First-principles data

Formula, Space group, Method, ε′(633 nm), Absorptive part ε_2 of the complex permittivity for 633 nm light
La₂Ni₄PdGe₃, P4̄m2, DFT-r2SCAN, -4.3, 17
τ-Ti₃Ni₂₀B₆, -, DFT-r2SCAN, -3.6, 32